First-principles data

Within PBE+D3(BJ), AlBN2 (Imm2) (+1.6% uniaxial strain along [010], other dimensions held) is found to have a computed smallest valence-to-conduction band gap at the same k-point of 2.728 eV.

Within MACE-MPA-0+D3(BJ) (machine-learned potential), Al4NPAs2 (I-4) is found to have a ΔE_f of -0.6 eV per atom.

Ag2CoSn (Fm-3m) was studied in r2SCAN, where its average volume per atom equals 17 Å³ per atom.

t-HfO2 (under biaxial strain of -1.2% in the (100) plane) was studied in PBEsol, where its strain energy equals 3.445 meV atom⁻¹ and its average in-plane stress (tensile positive) equals -4.093 GPa.

Within PBEsol, ZrMoN2 (R-3m) is found to have a density of states within about 0.2 eV of the Fermi energy of 0.532 states/eV per atom and an avg. Fermi velocity v_F of 4.849 10⁵ m/s.

Sc4AlN5 (I4/mmm) was studied in PBE (remark: doubtful: so small a gap may close between the k-points), where its computed band-gap energy equals 0.0 eV.

Within PET-OMAD-S (machine-learned potential), Mg5Hg3S4Se4 (R3m) (+3% biaxial strain in the (0001) plane, other dimensions held) is found to have a strain energy of 15.75 meV atom⁻¹ and an average in-plane stress (tensile positive) of 3.125 GPa.

Within LDA, beta-Si3N4 (+2.4% (0001) biaxial strain, out-of-plane dimension fixed) is found to have a computed smallest valence-to-conduction band gap at the same k-point of 4.450 eV. In the lab, unstrained Si3N4 (c (cubic), Fd-3m) shows a band gap of 4.8 eV.

Within rev-vdW-DF2, ReSTe (P-6m2) (remark: doubtful: it includes the strain energy of another functional's geometry) is found to have a ΔE_f of 0.0 eV per atom.

AuLi2AsS4 (P-42m) was studied in PBEsol, where its average volume per atom equals 20 Å³ per atom.

Within PBE, baddeleyite-type TiO2 (remark: doubtful: it includes the strain energy of another functional's geometry) is found to have a ΔE_f of -3.0 eV per atom. When TiO2 (phase not stated) is measured, the formation enthalpy is -944.7 kJ/mol (298 K).

MgZnAl4O8 (F-43m) (pressurized to 5 GPa) was studied in PBE, where its average volume per atom equals 9 Å³ per atom.

La2Ag2Mn3O10 (I4/mmm) was studied in r2SCAN, where its net magnetization equals 0.5 μ_B/atom.

W2S3Se (P3m1) was studied in HSE06@PBE, where its computed smallest valence-to-conduction band gap at the same k-point equals 2.010 eV.

Within PBE, RbCuAlN2 (P-4m2) is found to have a ΔE_f of -0.1 eV per atom.

ZrN (P63/mmc) (-1.5% (11-20) biaxial strain, out-of-plane dimension fixed) was studied in PBEsol, where its computed band-gap energy equals 0.0 eV. When unstrained ZrN (NaCl type, Fm-3m) is measured, the band gap is 0 eV (a metal, no gap).